Computed values

## NaLiTaNbO6 in R3
SevenNet-l3i5 (machine-learned potential) results
ΔH_f: -2.5 eV per atom

## ScGa2AlN4 in P2/m
PBEsol results
ΔH_f: -0.9 eV per atom

## 6R-TaS2 in R3m
PBE+D3(BJ) results
ΔH_f: -1.2 eV per atom
experimental value: TaS2 (hexagonal): formation enthalpy -1.223 eV/atom (298 K)

## VNb₃N₄ in P6̄m2
PBEsol results
ΔH_f: -1.3 eV per atom

## ordered Sn₀.₃₇₅Si₀.₁₂₅Ge₀.₅ in P4̄3m
r2SCAN results
ΔH_f: 0.1 eV per atom

## In₃AlBP₅ in Cm
PBE results
ΔH_f: -0.2 eV per atom

## PdNiGeSi in P21/m
PBE results
remark: doubtful: it includes the strain energy of another functional's geometry
ΔH_f: -0.4 eV per atom

## 1T-HfS₂
LAK results
remark: doubtful: it includes the strain energy of another functional's geometry
ΔH_f: -1.8 eV per atom